Computed values

Fe + Tc system (two neutral atoms in free space), lowest state found, E(AB) − E(A) − E(B) by scalar-relativistic PBE0 (remark: not checked against measurements) → interatomic potential at 2 Å -0.963 eV
an isolated pair of neutral Ne atoms, lowest electronic state found, relative to the separate atoms by scalar-relativistic CCSD(T) (remark: the same calculation in r2SCAN missed its lab check on noble gases' repulsion below 80 eV) → interatomic potential at 1.4 Å 5.982 eV, interatomic potential at 1.5 Å 3.758 eV, interatomic potential at 1.6 Å 2.358 eV, interatomic potential at 1.8 Å 0.922 eV, interatomic potential at 2 Å 0.353 eV, interatomic potential at 2.2 Å 0.130 eV
Ba + Os system (two neutral atoms in free space), lowest state found, E(AB) − E(A) − E(B) by scalar-relativistic MP2 (remark: not checked against measurements) → interatomic potential at 0.45 Å 6178.3 eV, interatomic potential at 0.5 Å 4454.4 eV, interatomic potential at 0.6 Å 2469.4 eV, interatomic potential at 0.7 Å 1421.9 eV, interatomic potential at 0.8 Å 847.7 eV, interatomic potential at 0.9 Å 525.2 eV
Mg + Ta system (two neutral atoms in free space), lowest state found, E(AB) − E(A) − E(B) by scalar-relativistic r2SCAN (remark: not checked against measurements; lacks spin-orbit coupling, which matters here) → interatomic potential at 2.6 Å -0.588 eV
Ne + Al system (two neutral atoms in free space), lowest state found, E(AB) − E(A) − E(B) by scalar-relativistic PBE0 (remark: not checked against measurements) → interatomic potential at 0.1 Å 9781.7 eV, interatomic potential at 0.15 Å 5084.9 eV, interatomic potential at 0.2 Å 3059.1 eV, interatomic potential at 0.25 Å 1957.0 eV, interatomic potential at 0.3 Å 1298.1 eV, interatomic potential at 0.35 Å 891.2 eV
C + N system (two neutral atoms in free space), lowest state found, E(AB) − E(A) − E(B) by scalar-relativistic Hartree-Fock (remark: not checked against measurements) → interatomic potential at 0.05 Å 8784.9 eV, interatomic potential at 0.07 Å 5639.8 eV, interatomic potential at 0.1 Å 3406.2 eV, interatomic potential at 0.125 Å 2416.1 eV, interatomic potential at 0.15 Å 1783.0 eV, interatomic potential at 0.2 Å 1047.8 eV
V + In system (two neutral atoms in free space), lowest state found, E(AB) − E(A) − E(B) by scalar-relativistic r2SCAN (remark: not checked against measurements; r2SCAN's free V atom has a configuration that isn't the lowest in CCSD(T)) → interatomic potential at 1.6 Å 13.21 eV, interatomic potential at 1.8 Å 5.168 eV, interatomic potential at 2 Å 1.306 eV, interatomic potential at 2.2 Å -0.499 eV, interatomic potential at 2.4 Å -1.248 eV
V + Os system (two neutral atoms in free space), lowest state found, E(AB) − E(A) − E(B) by scalar-relativistic MP2 (remark: not checked against measurements; lacks spin-orbit coupling, which matters here; far from CCSD(T), as second order isn't enough) → interatomic potential at 1.2 Å 35.57 eV, interatomic potential at 1.3 Å 15.43 eV, interatomic potential at 1.4 Å 3.241 eV, interatomic potential at 1.5 Å -3.868 eV, interatomic potential at 1.6 Å -5.300 eV
an isolated pair of neutral Mo and Sn atoms, lowest electronic state found, relative to the separate atoms by scalar-relativistic PBE0 (remark: not checked against measurements) → interatomic potential at 1.4 Å 47.42 eV, interatomic potential at 1.5 Å 31.75 eV, interatomic potential at 1.6 Å 20.42 eV, interatomic potential at 1.8 Å 7.741 eV, interatomic potential at 2 Å 2.133 eV, interatomic potential at 2.2 Å -0.176 eV
Ag + W system (two neutral atoms in free space), lowest state found, E(AB) − E(A) − E(B) by scalar-relativistic Hartree-Fock (remark: not checked against measurements; lacks spin-orbit coupling, which matters here) → interatomic potential at 1.8 Å 9.902 eV, interatomic potential at 2 Å 4.691 eV, interatomic potential at 2.2 Å 1.959 eV, interatomic potential at 2.4 Å 0.648 eV
Te + Lu system (two neutral atoms in free space), lowest state found, E(AB) − E(A) − E(B) by scalar-relativistic PBE0 (remark: not checked against measurements) → interatomic potential at 0.4 Å 8116.6 eV, interatomic potential at 0.45 Å 5575.4 eV, interatomic potential at 0.5 Å 3949.2 eV, interatomic potential at 0.6 Å 2138.7 eV, interatomic potential at 0.7 Å 1221.4 eV, interatomic potential at 0.8 Å 719.1 eV
an isolated pair of neutral Nb and Lu atoms, lowest electronic state found, relative to the separate atoms by scalar-relativistic r2SCAN (remark: not checked against measurements) → interatomic potential at 1.4 Å 30.90 eV, interatomic potential at 1.5 Å 18.36 eV, interatomic potential at 1.6 Å 10.45 eV, interatomic potential at 1.8 Å 2.669 eV, interatomic potential at 2 Å -0.308 eV, interatomic potential at 2.2 Å -1.376 eV
an isolated pair of neutral Cl and Ir atoms, lowest electronic state found, relative to the separate atoms by scalar-relativistic LDA (remark: not checked against measurements) → interatomic potential at 0.7 Å 579.1 eV, interatomic potential at 0.8 Å 347.7 eV, interatomic potential at 0.9 Å 209.6 eV
an isolated pair of neutral Au and Hg atoms, lowest electronic state found, relative to the separate atoms by scalar-relativistic r2SCAN (remark: not checked against measurements) → interatomic potential at 1.6 Å 28.66 eV, interatomic potential at 1.8 Å 11.01 eV, interatomic potential at 2 Å 3.508 eV, interatomic potential at 2.2 Å 0.503 eV, interatomic potential at 2.4 Å -0.543 eV, interatomic potential at 2.6 Å -0.779 eV
an isolated pair of neutral F and Sr atoms, lowest electronic state found, relative to the separate atoms by scalar-relativistic MP2 (remark: not checked against measurements) → interatomic potential at 1 Å 49.87 eV, interatomic potential at 1.1 Å 30.20 eV, interatomic potential at 1.2 Å 17.94 eV, interatomic potential at 1.3 Å 9.819 eV, interatomic potential at 1.4 Å 4.236 eV, interatomic potential at 1.5 Å 0.399 eV
an isolated pair of neutral Ar and Mo atoms, lowest electronic state found, relative to the separate atoms by scalar-relativistic ωB97M-V (remark: not checked against measurements) → interatomic potential at 1.2 Å 55.96 eV, interatomic potential at 1.3 Å 38.01 eV, interatomic potential at 1.4 Å 25.99 eV, interatomic potential at 1.5 Å 17.81 eV, interatomic potential at 1.6 Å 12.19 eV, interatomic potential at 1.8 Å 5.756 eV